Simulation summary

compound & space group & theory & net magnetic moment μ [μ_B/atom] \\
\hline
Cu₃Co & Pmm2 & LDA & 0.34 \\